We ran optB88-vdW on the In_Te^0 defect (site 3 of 5) in a sheet of InSb5Se4Te5 (30-atom cell) (remark: doubtful) and found that its work function is 4.31 eV. When PdAl3 (Pnma) is calculated with HSE06, the density of states within about 0.4 eV of the Fermi level is 0.240 states/eV per atom. When IrPd2Sn4 (R-3m, No. 166) is calculated with PBEsol, the volume is 20.6 Å³/atom. When the V_Br^0 defect (site 2 of 3) in ZrBr2Cl (Amm2, No. 38) (32-atom cell) is calculated with HSE06+D3(BJ), the calculated widest gap near the Fermi level is 0.294 eV and the calculated gap between filled and empty levels is 0.000 eV. We ran BEEF-vdW on a (110) slab of ScHfIrCo (F-43m, No. 216) (6.7 Å film) and found that its density of states within about 0.2 eV of the Fermi level is 0.750 states/eV per atom, its spin polarisation near the Fermi level is -7.23 % and its largest spin moment on one atom is 0.501 μB. When BaRu2O8 (P-1) is calculated with GAM, the density of states within about 0.4 eV of the Fermi level is 0.543 states/eV per atom, the spin polarisation near the Fermi level is 61.85 % and the largest spin moment on one atom is 0.538 μB. We ran PBEsol on CeAgSi2 (Cmcm, No. 63) and found that its density of states within about 0.2 eV of the Fermi level is 1.433 states/eV per atom, its spin polarisation near the Fermi level is 27.53 % and its largest spin moment on one atom is 0.242 μB. When the (010) surface of V5Mo (C2/m) (8.5 Å film) is calculated with HSE06, the density of states within about 0.2 eV of the Fermi level is 0.868 states/eV per atom.